| Compound | Case | Functional | Remark | Result |
|---|---|---|---|---|
| Si(100)-(2×1), with one H on each dimer atom | reaction Si-H* + SiMe3(NEt2) → Si-SiMe3* + HNEt2 (ligand exchange on a hydrogen-ended surface), 1.18 nm² cell | rev-vdW-DF2//r2SCAN+rVV10 | not checked against measurements | Ea from the adsorbed state 1.17 eV; ETS relative to separated reactants 0.62 eV; Ea,rev (from adsorbed products) 0.95 eV; energetic span δE, max(Ej − Ei) with state j after state i, desorption included 1.17 eV |
| dried non-crystalline SiO2 featuring exposed, strained Si sites and free OH groups at an areal density of 1.4 nm⁻² | reaction PH2(tBu) → PH(tBu)* + H* (opening one of the surface's Si-O bonds; PH2(tBu) = (tert-butyl)phosphine), lateral cell area: 1.45 nm² | HSE06-D3(BJ)//r2SCAN+rVV10 | r2SCAN+rVV10 missed its lab check on barriers; one patch of a glass that a learned potential made; the slab has a lower form | activation barrier relative to the adsorbed state 1.20 eV; ETS relative to the separated reactants -0.17 eV |